We ran r2SCAN+rVV10 on Si67H20C13 glass (2.402 g/cm3) (remark: a learned potential made the glass; the alloy has partly unmixed; this method failed its lab check; its conductivities tend to be low) and found that its κ_AF at 600 K is 0.708 W/(m·K).

We ran r2SCAN+rVV10 on Si0.93Al0.07O0.094N1.247 glass (remark: a learned potential made the glass; this method failed its lab check; its conductivities tend to be low) and found that its κ_AF at 100 K is 0.506 W/(m·K), its κ_AF at 150 K is 0.837 W/(m·K), its κ_AF at 200 K is 1.10 W/(m·K), its κ_AF at 250 K is 1.30 W/(m·K), its κ_AF at 400 K is 1.65 W/(m·K) and its κ_AF at 500 K is 1.77 W/(m·K).

We ran r2SCAN+rVV10 on (In2O3)0.538(MgO)0.462 glass (remark: a learned potential made the glass; this method failed its lab check; its conductivities tend to be low) and found that its κ_AF at 600 K is 0.939 W/(m·K).

We ran r2SCAN+rVV10 on (Al2O3)0.493(SiO2)0.507 glass (remark: a learned potential made the glass; this method failed its lab check; its conductivities tend to be low) and found that its κ_AF at 100 K is 0.495 W/(m·K), its κ_AF at 150 K is 0.754 W/(m·K), its κ_AF at 200 K is 0.948 W/(m·K), its κ_AF at 250 K is 1.09 W/(m·K), its κ_AF at 400 K is 1.34 W/(m·K) and its κ_AF at 500 K is 1.42 W/(m·K).

When Sb19Se38S43 glass (at.%) is calculated with r2SCAN+rVV10 (remark: a learned potential made the glass; this method failed its lab check; its conductivities tend to be low), the κ_AF at 100 K is 0.128 W/(m·K), the κ_AF at 150 K is 0.136 W/(m·K), the κ_AF at 200 K is 0.139 W/(m·K), the κ_AF at 250 K is 0.140 W/(m·K), the κ_AF at 400 K is 0.142 W/(m·K) and the κ_AF at 500 K is 0.143 W/(m·K).

When O60In20Ga20 glass is calculated with r2SCAN+rVV10 (remark: a learned potential made the glass; this method failed its lab check; its conductivities tend to be low), the κ_AF at 100 K is 0.448 W/(m·K), the κ_AF at 150 K is 0.583 W/(m·K), the κ_AF at 200 K is 0.673 W/(m·K), the κ_AF at 250 K is 0.735 W/(m·K), the κ_AF at 400 K is 0.831 W/(m·K) and the κ_AF at 500 K is 0.859 W/(m·K).

We ran r2SCAN+rVV10 on C90Si10 glass (3.235 g/cm3) (remark: a learned potential made the glass; this method failed its lab check; its conductivities tend to be low) and found that its κ_AF at 600 K is 2.68 W/(m·K).

When amorphous Hf63Si37 oxide is calculated with r2SCAN+rVV10 (remark: a learned potential made the glass; this method failed its lab check; its conductivities tend to be low), the κ_AF at 100 K is 0.342 W/(m·K), the κ_AF at 150 K is 0.460 W/(m·K), the κ_AF at 200 K is 0.548 W/(m·K), the κ_AF at 250 K is 0.613 W/(m·K), the κ_AF at 400 K is 0.726 W/(m·K) and the κ_AF at 500 K is 0.765 W/(m·K).